DFT results

When CrTiNbO6 (Pc) is calculated with r2SCAN+U+rVV10, the mass density is 4.99 g/cc and the signed distance to the hull of all other phases (positive above) is 6 meV atom⁻¹.

We ran r²SCAN on Ta6Zn7 (R-3m) and found that its mean atomic volume is 15 Å³ per atom.

When magnesium fluoride (MgF₂) (Pbca) is calculated with a fit to the RPA's screening (on r2SCAN's bands), the reciprocal screening length is 1.50 Å⁻¹.

We ran r²SCAN on the (112) surface of HfVGe (I4/mmm) and found that its workfunction is 4.3 eV.

We ran r2SCAN+rVV10 on Bi2 O12 S3 (C2/c) and found that its total magnetic moment per atom is 0.0 Bohr magnetons per atom.

When a (11̄0) slab of bismuth palladium oxide (BiPd₂O₄) (P1̄) is calculated with r²SCAN, the surface formation energy is 0.8 J m-2.

We ran r²SCAN on intermetallic LiMgPtAl (P4/nmm) and found that its mass density is 6.98 g/cc, its signed distance to the hull of all other phases (positive above) is -14 meV atom⁻¹, its cohesive energy per atom is 3.93 eV per atom and its density of states at the Fermi level is 0.28 per eV per atom.

We ran HSE on magnesium cadmium selenide (Mg₂CdSe₃) (Cc) and found that its heat of formation is -1.2 eV per atom.

We ran G0W0 with spin-orbit coupling on yttrium scandium nitride (Y₂ScN₃) (P3̄m1) and found that its computed VBM–CBM gap is 1.1 eV.

We ran r²SCAN on the neutral indium vacancy in indium aluminum antimonide (InAlSb₂) (P4̄m2) (μ_In at the In-rich limit) and found that its formation energy E_f is 2.9 eV.

We ran r2SCAN+rVV10 on B2 YIn (Pm-3m) and found that its heat of formation is -0.6 eV per atom.

When manganese vanadium oxide (Mn₂VO₅) (C2/c) is calculated with r2SCAN+rVV10, the total magnetic moment per atom is 0.0 Bohr magnetons per atom.

We ran r²SCAN on lanthanum aluminum nitride (La₉Al₃N₂) (P3̄m1) and found that its bulk modulus K is 48 GPa.

When magnesium mercury selenide (Mg₂HgSe₃) (I4̄m2) is calculated with DD-r2SCANH with spin-orbit coupling, the DD-r²SCANH direct–fundamental gap difference E_g,dir − E_g is 0.00 eV.

When Ba1 Cu2 Ge1 Se4 (P3₁21) is calculated with r2SCAN+rVV10, the shear modulus of elasticity is 27 GPa and the Young's modulus of elasticity is 70 GPa.

When Ba3 O26 Si4 Ta6 (P6̄2m) is calculated with r²SCAN, the heat of formation is -3.2 eV per atom.